Computed values

orthorhombic scandium yttrium aluminum nitride ScY2AlN4 in Cmmm | PBE | calculated min. direct gap 0.417 eV